{"compound": "Zn2Si2AsP3", "space_group": "C2", "method": "hybrid DFT (HSE06)", "calculated energy gap [eV]": 1.89}
{"compound": "Zr3SiN", "space_group": "Cmcm", "method": "hybrid DFT (HSE06)", "calculated energy gap [eV]": 0.00}
{"compound": "PrAlO3", "space_group": "R-3c", "system": "start: r²SCAN", "method": "GW (G0W0 from r2SCAN)", "remark": "4f levels left out", "calculated energy gap [eV]": 6.38}
{"compound": "Al2CTe", "space_group": "I-42d", "method": "hybrid DFT (HSE06)", "calculated energy gap [eV]": 1.37}